We ran vdW-DF-cx on TaMo3S8 (space group P-6m2) and found that its density of states within about 0.4 eV of the Fermi level is 0.174 states/eV per atom.
We ran DFT (PBE) on ZrNbGe₂O₈ (space group P-4m2) (6 GPa) (remark: doubtful) and found that its density of states within about 0.4 eV of the Fermi level is 0.176 states/eV per atom.
When In₇Ni₄Sb (space group R3m) ((0001) in-plane biaxial strain of +2.4%) is calculated with DFT (PBE), the density of states within about 0.4 eV of the Fermi level is 0.478 states/eV per atom, the energy relative to the unstrained cell is 7.454 meV/atom and the mean in-plane stress, positive in tension is 2.610 GPa.
We ran DFT (r2SCAN) on Rh₃Ir₃HfAs₄ (space group Amm2) ((100) in-plane biaxial strain of +2%) and found that its density of states within about 0.4 eV of the Fermi level is 0.483 states/eV per atom.
When MoW₅N₆ (space group P3m1) (+3.38% shear, axes [0001] and [1-100]) is calculated with DFT (PBE), the density of states within about 0.4 eV of the Fermi level is 0.656 states/eV per atom.
When Zr3AlC2 MAX phase (space group P63/mmc) is calculated with PBEsol+SOC, the density of states within about 0.4 eV of the Fermi level is 0.303 states/eV per atom.
We ran LAK on MnPd (space group P4/mmm) (remark: doubtful: the run may have ended in a false, metastable or unconverged electronic or spin state) and found that its density of states within about 0.4 eV of the Fermi level is 0.336 states/eV per atom and its largest spin moment on one atom is 4.054 μB. As measured, MnPd (CuAuI type, P4/mmm) has an ordered moment of 4.4 μB (for Mn, 298 K, neutron diffraction).
When Ti₂GeSi₃ (space group Aem2) is calculated with DFT (LDA), the density of states within about 0.4 eV of the Fermi level is 0.764 states/eV per atom.
When CrTiCN (space group Cm) is calculated with DFT (PBE), the density of states within about 0.4 eV of the Fermi level is 0.353 states/eV per atom and the largest spin moment on one atom is 1.564 μB.
We ran DFT (PBEsol) on PbSi₅Ge₄C₂ (space group Cm) ((001) in-plane biaxial strain of +0.5%) and found that its density of states within about 0.4 eV of the Fermi level is 0.131 states/eV per atom, its energy relative to the unstrained cell is 0.526 meV/atom and its mean in-plane stress, positive in tension is 0.954 GPa.
We ran r2SCAN+SOC on Zr5CuPb3 (space group P63/mcm) (at 0.5 GPa) and found that its density of states within about 0.4 eV of the Fermi level is 0.732 states/eV per atom.
We ran TPSS on CuGa5Se8 (space group F-43m) and found that its density of states within about 0.4 eV of the Fermi level is 0.235 states/eV per atom.
We ran DFT (r2SCAN) on NbZr₄HfN₆ (space group Cm) ((001) in-plane biaxial strain of +1.5%) and found that its density of states within about 0.4 eV of the Fermi level is 0.352 states/eV per atom, its energy relative to the unstrained cell is 8.490 meV/atom and its mean in-plane stress, positive in tension is 7.914 GPa.
When SnPt2Sb2Te6 (space group R3m) (-1% biaxial strain in the (0001) plane) is calculated with r2SCAN+rVV10, the density of states within about 0.4 eV of the Fermi level is 0.440 states/eV per atom.
When Zr4Al3C6 (space group P63/mmc) (+3% uniaxial strain along [0001], other dimensions held) is calculated with DFT (PBEsol), the density of states within about 0.4 eV of the Fermi level is 0.102 states/eV per atom, the energy relative to the unstrained cell is 11.92 meV/atom and the uniaxial stress, positive in tension is 10.46 GPa.
When LaSrC₁₂ (space group P4/mmm) is calculated with r2SCAN+rVV10, the density of states within about 0.4 eV of the Fermi level is 0.604 states/eV per atom.
We ran r2SCAN+rVV10 on GaB₂Sb₂P (space group Amm2) and found that its density of states within about 0.4 eV of the Fermi level is 0.276 states/eV per atom.
We ran DFT (PBE) on Ti₅NbO₁₂ (space group C2/m) ((001) in-plane biaxial strain of -2.4%) (remark: doubtful: the average over energy may be far from the value at the Fermi level itself, and can even change the other way) and found that its density of states within about 0.4 eV of the Fermi level is 0.276 states/eV per atom.
When Pt2S2SeTe (space group Cm) (-3% uniaxial strain along [010], other dimensions held) is calculated with DFT (PBE), the density of states within about 0.4 eV of the Fermi level is 0.256 states/eV per atom.
When Nb₄Ta₃ZrN₈ (space group P3m1) is calculated with DFT (LDA), the density of states within about 0.4 eV of the Fermi level is 0.236 states/eV per atom.
When Sn₅Si₇ (space group P3m1) (with the lattice vectors of Ge₅Si₇) is calculated with DFT (PBEsol), the density of states within about 0.4 eV of the Fermi level is 0.099 states/eV per atom.
We ran DFT (LDA) on VSeS (space group P-6m2) and found that its density of states within about 0.4 eV of the Fermi level is 0.679 states/eV per atom, its spin polarisation near the Fermi level is -6.90 % and its largest spin moment on one atom is 0.513 μB.
We ran WC on CoTiSi (space group Pnma) (under uniaxial strain of +3% in the [010] direction) and found that its density of states within about 0.4 eV of the Fermi level is 0.819 states/eV per atom.
When VMoW₂S₈ (space group Pmm2) ((010) in-plane biaxial strain of +1.5%) is calculated with DFT (PBEsol), the density of states within about 0.4 eV of the Fermi level is 0.232 states/eV per atom.